{"compound": "O/Pt(111)", "method": "HSE06 (our DFT code)", "E_ads(O) at 1/4 ML [eV]": -1.10, "energy of adsorption of additional oxygen from 1/4 up to 1/2 monolayer coverage [eV]": -0.64, "energy of adsorption of additional oxygen from 1/2 up to 1 monolayer coverage [eV]": 0.649}
{"compound": "O/Hf(0001)", "method": "the mean of r2SCAN and BEEF-vdW", "E_ads(O) at 1/4 ML [eV]": -6.23, "energy of adsorption of additional oxygen from 1/4 up to 1/2 monolayer coverage [eV]": -6.05, "energy of adsorption of additional oxygen from 1/2 up to 1 monolayer coverage [eV]": -5.31, "perpendicular stretch frequency ν⊥ of O adatoms at 1/4 ML [cm^-1]": 447, "energy change on swapping the surface and subsurface layers under oxygen [eV/atom]": 0.00}
{"compound": "O on Mo(110) under -4.5% strain", "method": "PET-MAD (a learned potential)", "E_ads(O) at 1/4 ML [eV]": -4.88, "energy of adsorption of additional oxygen from 1/4 up to 1/2 monolayer coverage [eV]": -4.55, "energy of adsorption of additional oxygen from 1/2 up to 1 monolayer coverage [eV]": -3.92, "perpendicular stretch frequency ν⊥ of O adatoms at 1/4 ML [cm^-1]": 505}
{"compound": "oxygen on +8%-strained Rh_ML/Ir(111)", "method": "PET-MAD (a learned potential)", "E_ads(O) at 1/4 ML [eV]": -3.50, "energy of adsorption of additional oxygen from 1/4 up to 1/2 monolayer coverage [eV]": -2.89, "energy of adsorption of additional oxygen from 1/2 up to 1 monolayer coverage [eV]": -2.36, "perpendicular stretch frequency ν⊥ of O adatoms at 1/4 ML [cm^-1]": 372}
{"compound": "oxygen on Re(0001) at -2% strain", "method": "PET-MAD (a learned potential)", "E_ads(O) at 1/4 ML [eV]": -4.69, "energy of adsorption of additional oxygen from 1/4 up to 1/2 monolayer coverage [eV]": -4.59, "energy of adsorption of additional oxygen from 1/2 up to 1 monolayer coverage [eV]": -3.77, "perpendicular stretch frequency ν⊥ of O adatoms at 1/4 ML [cm^-1]": 543}
{"compound": "O adsorbed on monolayer V on Ru(0001)", "method": "PET-MAD (a learned potential)", "E_ads(O) at 1/4 ML [eV]": -6.56, "energy of adsorption of additional oxygen from 1/4 up to 1/2 monolayer coverage [eV]": -6.06, "energy of adsorption of additional oxygen from 1/2 up to 1 monolayer coverage [eV]": -5.25, "perpendicular stretch frequency ν⊥ of O adatoms at 1/4 ML [cm^-1]": 529}
{"compound": "O on Ag(111) under -2% strain", "method": "the mean of r2SCAN and BEEF-vdW", "E_ads(O) at 1/4 ML [eV]": -0.241, "energy of adsorption of additional oxygen from 1/4 up to 1/2 monolayer coverage [eV]": 0.713, "energy of adsorption of additional oxygen from 1/2 up to 1 monolayer coverage [eV]": 1.69, "work function change at 1/4 ML [eV]": 1.36, "perpendicular stretch frequency ν⊥ of O adatoms at 1/4 ML [cm^-1]": 386, "energy change on swapping the surface and subsurface layers under oxygen [eV/atom]": 0.00}
{"compound": "O on Pd(111) under -2.7% strain", "method": "r2SCAN (VASP)", "E_ads(O) at 1/4 ML [eV]": -1.23, "work function change at 1/4 ML [eV]": 0.46}